Benchmark for SrBi2Ta2O9 (Cmc21)

Polarization
- expt.: 5.8 μC/cm² (spontaneous polarisation, ceramic, 298 K)
- expt.: 19 μC/cm² (spontaneous polarisation)
- calculated, r²SCAN+rVV10: 7.6 μC/cm²

Density
- expt.: 8.801 g/cm³ (from XRD lattice parameters)
- expt.: 8.785 g/cm³ (orthorhombic layered perovskite, theoretical density from lattice constants)
- calculated, r²SCAN+rVV10: 7.35 g/cm³

Static dielectric constant
- expt.: 180 (ceramic)
- expt.: 200
- calculated, r²SCAN and r²SCAN+rVV10: 34.3